First-principles data

r2SCAN meta-GGA gives BaCu2As4 [Fddd] a n(As 4p) per atom summed over filled states of 3.8 and a band center ε_4p − E_F of occupied As states of -3.66 eV.

r2SCAN+rVV10 predicts that ZnInSbF6 [P3] has an average QTAIM charge of Zn of 1.51 e, an average QTAIM charge of In of 0.97 e, an average QTAIM charge of Sb of 2.22 e and an average QTAIM charge of F of -0.78 e.

r2SCAN meta-GGA predicts that NbO4Rh [Cmmm] has a lightness in the CIE L*a*b* color space of 62, an a* of -2, a b* value of 0.00 and a C* of 2.

r2SCAN+U gives NaMn3(CO3)4 [R32] a n(Mn 3d) per atom summed over filled states of 5.1, a band center ε_3d − E_F of occupied Mn states of -2.91 eV, a n(C 2p) per atom summed over filled states of 1.4, a band center ε_2p − E_F of occupied C states of -7.37 eV, a n(O 2p) per atom summed over filled states of 4.8 and a band center ε_2p − E_F of occupied O states of -4.58 eV.

r2SCAN meta-GGA gives Ba3In2Pt7 [R-3m] a n(Ba 5p) per atom summed over filled states of 5.9, a band center ε_5p − E_F of occupied Ba states of -13.53 eV, a n(Pt 5d) per atom summed over filled states of 9.2, a band center ε_5d − E_F of occupied Pt states of -2.99 eV, a n(In 5s) per atom summed over filled states of 1.2 and a band center ε_5s − E_F of occupied In states of -6.34 eV.

r2SCAN+rVV10 predicts that difluorophenol [P2_12_12_1] has a shortest H–O bond length of 0.98 Å, a shortest C–H bond length of 1.08 Å, a shortest C–F bond length of 1.35 Å and a shortest C–O bond length of 1.36 Å.

r2SCAN meta-GGA predicts that Cu2Ga4La3 [Cm] has a n(La 5d) per atom summed over filled states of 2.2, a band center ε_5d − E_F of occupied La states of -2.18 eV, a n(La 4f) per atom summed over filled states of 0.2, a band center ε_4f − E_F of occupied La states of -1.45 eV, a n(Cu 3d) per atom summed over filled states of 9.7 and a band center ε_3d − E_F of occupied Cu states of -2.96 eV.

r2SCAN meta-GGA predicts that AuLa3Pt8 [R3m] has an E_f of -1.03 eV per atom.

r2SCAN meta-GGA gives As2Sc6SnTe3 [C2/m] an average QTAIM charge of Sc of 1.59 e, an average QTAIM charge of Sn of -1.74 e, an average QTAIM charge of As of -1.88 e and an average QTAIM charge of Te of -1.35 e.

r2SCAN+U predicts that Ac2MgCoO6 [Fm-3m] has an atomic volume of 12.0 Å³ per atom.

r2SCAN meta-GGA predicts that B12LaY [Fm-3m] has a n(B 2p) per atom summed over filled states of 2.4 and a band center ε_2p − E_F of occupied B states of -6.03 eV.

r2SCAN shifted to the HSE06 gap predicts that AsLiMo2O9 [Pmmn] has a real part of the refractive index for E ∥ a at 589 nm of 2.08, a refractive index along the b axis at 589 nm of 2.00 and an index of refraction along c at a wavelength of 589 nm of 1.88.

r2SCAN meta-GGA predicts that Rh2IrCu [P4/mmm] has an atomic volume of 13.3 Å³ per atom.

r2SCAN+rVV10 predicts that Ba2Pd3Sb4Zn [P-4m2] has an ε″ (interband, 3 eV) of 10 and an ε″ (interband, 5 eV) of 7.9.

r2SCAN+rVV10 predicts that LaYSb [I4/mmm] has a mean atoms-in-molecules (AIM) basin volume for La of 28.2 Å3, a mean atoms-in-molecules (AIM) basin volume for Y of 22.7 Å3 and a mean atoms-in-molecules (AIM) basin volume for Sb of 42.6 Å3.

r2SCAN+rVV10 predicts that NH4H2PO3 [P21/c] has a linear pressure coefficient of E_g of 227 meV/GPa, a calculated ∂E_g/∂(ln V) of -4.24 eV, a calculated logarithmic volume derivative of the minimum direct bandgap of -4.50 eV and a bulk modulus of 18.7 GPa.